DFT results

crystal & space group & system & theory & remark & result \\
\hline
SnSSe & - & isolated sheet, +1.6% in-plane biaxial strain & PBE & without LO-TO splitting & highest optical phonon frequency at Γ 301 cm⁻¹ \\
Be$_2$C (beryllium carbide) & Fm$\bar{3}$m & - & LDA & - & calculated band gap E$_g$ 1.20 eV \\